Simulation summary

Crystal	Space group	Functional	Energy separation ΔE to the next valence band [eV]
Fe3Al2Si3	P-1	r2SCAN	0.31
orthorhombic Sr₃MoN₄	Pbca, #61	r2SCAN	0.00